Calculated properties

Within r2SCAN meta-GGA, MoV (space group Pm-3m) is found to have a bulk modulus B$_{0}$ of 239 GPa.